DFT results

With DFT (r2SCAN), we obtain for La4YIn in P2_1/m, #11 an atomic volume of 33 Å³/atom. Calculations on TiNi4Zn in F-43m, #216 with DFT (r2SCAN) yield an atomic volume of 12 Å³/atom. With DFT (r2SCAN), we obtain for Ba2Pd6SnGe in C2/m, #12 an atomic volume of 23 Å³/atom. With DFT (r2SCAN), we obtain for Zr2V3Ge4 in Pnma, #62 an atomic volume of 16 Å³/atom. Calculations on Sc7Co2S2 in Imm2 with DFT (r2SCAN) yield an atomic volume of 18 Å³/atom. Calculations on CoSi4 in I4/mmm, #139 with DFT (r2SCAN) yield an atomic volume of 14 Å³/atom. Calculations on Bi6Zn2Ru8O27 in C2, #5 with DFT (r2SCAN) yield an atomic volume of 12 Å³/atom. With DFT (r2SCAN), we obtain for HfRhPtZn in F-43m, #216 an atomic volume of 16 Å³/atom.